DFT results

amorphous phase of In-Ga-Zn-O with 2:3:1 cation stoichiometry, In atom (bonded to 6 O; 2.62 Å from the defect) at interstitial H (charge -1; as a hydroxyl; nearest metals In at 2.6 Å, In at 2.7 Å, In at 2.7 Å, In at 2.8 Å and In at 2.9 Å) / HSE06 on r²SCAN geometries (remark: such values missed their lab check, which had only other elements; a learned potential made the glass; it may ionize in a larger cell; metals trap two of the electrons, and in HSE06 such forms are almost never as stable as charge +1; includes a lasting rearrangement of the glass) / C_Q(¹¹⁵In): 157 MHz
am-In2O3, In atom (with a share of the trapped electrons; neighbours O at 2.08, 2.20, 2.23 and 2.27 Å; nearest metal In at 3.09 Å; 1.98 Å from the defect) at an O vacancy (charge 0; the missing O was bonded to 4 In; nearest metals In at 1.7 Å, In at 2.0 Å, In at 2.3 Å, In at 2.7 Å and In at 3.4 Å) / r2SCAN (remark: such values missed their lab check, which had only other elements; a learned potential made the glass) / C_Q(¹¹⁵In): -135 MHz / quadrupole asymmetry parameter η: 0.80
amorphous phase of In-Ga-Zn-O with 3:2:1 cation stoichiometry, In atom (bonded to 6 O at 2.10 to 2.36 Å), defect-free quenched configuration #8 / r²SCAN with semicore states (remark: such values missed their lab check, which had only other elements; a learned potential made the glass) / C_Q(¹¹⁵In): 260 MHz
amorphous InZnO_x (In/Zn = 5/1), In atom (bonded to 6 O at 2.10 to 2.47 Å), defect-free quenched configuration #7 / r²SCAN with semicore states (remark: such values missed their lab check, which had only other elements; a learned potential made the glass) / C_Q(¹¹⁵In): 168 MHz
amorphous phase of In-Ga-Zn-O with 10:1:1 cation stoichiometry, In atom (bonded to 5 O at 1.97 to 2.37 Å), defect-free quenched configuration #5 / LAK on r²SCAN geometries (remark: such values missed their lab check, which had only other elements; a learned potential made the glass) / C_Q(¹¹⁵In): -371 MHz
low-density amorphous InGaZnO4 (5.24 g/cm³), In atom (bonded to 5 O; 3.96 Å from the defect) at an O vacancy holding two H (charge 0; as two H on metals; the missing O was bonded to 1 In, 1 Ga and 1 Zn; nearest metals Ga at 1.7 Å, Zn at 2.0 Å, In at 2.6 Å, Zn at 3.0 Å and In at 3.6 Å) / HSE06 on r²SCAN geometries (remark: such values missed their lab check, which had only other elements; a learned potential made the glass; includes a lasting rearrangement of the glass) / C_Q(¹¹⁵In): 263 MHz
amorphous InZnO_x (In/Zn = 1/1), In atom (bonded to 5 O; to 6 O without the defect; 2.34 Å from the defect) at an O vacancy (charge +2; the missing O was bonded to 2 In and 2 Zn; nearest metals Zn at 2.1 Å, In at 2.3 Å, Zn at 2.5 Å, In at 3.0 Å and In at 3.6 Å) / HSE06 on r²SCAN geometries (remark: such values missed their lab check, which had only other elements; a learned potential made the glass; includes a lasting rearrangement of the glass) / C_Q(¹¹⁵In): 312 MHz
amorphous phase of In-Ga-Zn-O with 5:1:6 cation stoichiometry, In atom (bonded to 6 O; 3.77 Å from the defect) at an O vacancy holding one H (charge -1; as H on metal; the missing O was bonded to 3 In and 1 Ga; nearest metals In at 2.2 Å, In at 2.6 Å, Ga at 2.7 Å, In at 2.8 Å and In at 3.3 Å) / LAK on r²SCAN geometries (remark: such values missed their lab check, which had only other elements; a learned potential made the glass; it may ionize in a larger cell; metals trap two of the electrons, and in HSE06 such forms are almost never as stable as charge +1) / C_Q(¹¹⁵In): 204 MHz
amorphous phase of In-Ga-Zn-O with 4:1:1 cation stoichiometry, In atom (bonded to 5 O; to 6 O without the defect; 2.71 Å from the defect) at an O vacancy (charge 0; the missing O was bonded to 4 In; nearest metals In at 1.9 Å, In at 2.2 Å, In at 2.3 Å, In at 2.7 Å and In at 3.9 Å) / r2SCAN (remark: such values missed their lab check, which had only other elements; a learned potential made the glass) / C_Q(¹¹⁵In): -180 MHz / quadrupole asymmetry parameter η: 0.47
amorphous phase of In-Ga-Zn-O with 3:1:2 cation stoichiometry, In atom (bonded to 6 O; to 5 O without the defect; 3.98 Å from the defect) at an O vacancy holding two H (charge +2; as one H on metal and a hydroxyl; the missing O was bonded to 4 In; nearest metals In at 2.1 Å, In at 2.3 Å, In at 2.3 Å, In at 2.6 Å and Ga at 3.5 Å) / r2SCAN (remark: such values missed their lab check, which had only other elements; a learned potential made the glass) / C_Q(¹¹⁵In): 127 MHz / quadrupole asymmetry parameter η: 0.38
amorphous InZnO_x (In/Zn = 2/1), In atom (bonded to 5 O; 2.97 Å from the defect) at two interstitial H from a split H2 (charge 0; as one H on metal and a hydroxyl; the metals nearest to either H are Zn at 1.6 Å, Zn at 1.7 Å, In at 2.6 Å, Zn at 2.6 Å and In at 2.6 Å) / LAK on r²SCAN geometries (remark: such values missed their lab check, which had only other elements; a learned potential made the glass) / C_Q(¹¹⁵In): -219 MHz
amorphous In-Ga oxide (In:Ga = 3:1), In atom (bonded to 6 O at 2.08 to 2.45 Å), defect-free, quenched sample 7 / r²SCAN with semicore states (remark: such values missed their lab check, which had only other elements; a learned potential made the glass; the sign means little, as η is near 1) / C_Q(¹¹⁵In): 249 MHz
amorphous In-Ga oxide (In:Ga = 2:1), In atom (bonded to 5 O; 3.33 Å from the defect) at an O vacancy holding one H (charge +1; as H on metal; the missing O was bonded to 2 In and 1 Ga; nearest metals Ga at 1.9 Å, In at 2.1 Å, In at 2.7 Å, In at 3.3 Å and In at 3.5 Å) / HSE06 on r²SCAN geometries (remark: such values missed their lab check, which had only other elements; a learned potential made the glass) / C_Q(¹¹⁵In): 149 MHz
amorphous In-Ga-Zn oxide (In:Ga:Zn = 2:1:3), In atom (bonded to 6 O; to 5 O without the defect; 3.48 Å from the defect) at interstitial H (charge -1; as H on metal; nearest metals Zn at 1.7 Å, Zn at 1.7 Å, Zn at 2.6 Å, Zn at 2.7 Å and Zn at 3.0 Å) / r2SCAN (remark: such values missed their lab check, which had only other elements; a learned potential made the glass; usually not the lowest form at this charge; includes a lasting rearrangement of the glass; the sign means little, as η is near 1) / C_Q(¹¹⁵In): 172 MHz / quadrupole asymmetry parameter η: 0.97
amorphous phase of In-Ga-Zn-O with 1:1:2 cation stoichiometry, In atom (bonded to 4 O and 1 H; to 4 O without the defect; 2.15 Å from the defect) at an O vacancy with one H 2.2 Å away (charge -1; as H on metal; the missing O was bonded to 2 Ga and 1 Zn; the metals nearest to the vacant site are Ga at 1.6 Å, Zn at 1.7 Å, Ga at 2.7 Å, Zn at 3.1 Å and Zn at 3.2 Å) / LAK on r²SCAN geometries (remark: such values missed their lab check, which had only other elements; a learned potential made the glass; metals trap two of the electrons, and in HSE06 such forms are almost never as stable as charge +1; includes a lasting rearrangement of the glass; the sign means little, as η is near 1) / C_Q(¹¹⁵In): -208 MHz
amorphous In-Ga-Zn oxide (In:Ga:Zn = 2:1:2), In atom (bonded to 4 O; to 5 O without the defect; 3.42 Å from the defect) at interstitial H (charge +1; as a hydroxyl; nearest metals Zn at 2.5 Å, Zn at 2.6 Å, In at 2.8 Å, In at 2.8 Å and In at 3.2 Å) / r2SCAN (remark: such values missed their lab check, which had only other elements; a learned potential made the glass; includes a lasting rearrangement of the glass) / C_Q(¹¹⁵In): 219 MHz / quadrupole asymmetry parameter η: 0.37